crystal & symmetry & case & theory & result \\
\hline
Ba2 In1 Se5 Sm1 & Cmc2_1 & - & r²SCAN+rVV10 & formation enthalpy -1.9 eV per atom \\
ZnAs & Pbca & - & r²SCAN+rVV10 & density ρ 6.08 g/cc; formation energy with respect to competing phases 7 meV per atom; energy of cohesion 2.56 eV per atom \\
Ba2 Pd2 Sn1 & Immm & (011) surface & r²SCAN+rVV10 & surface energy per unit area 0.7 J/m2 \\
Ba1 Mg3 N4 Ti1 & Cm & - & r2SCAN & volume per atom 14 Å³/atom \\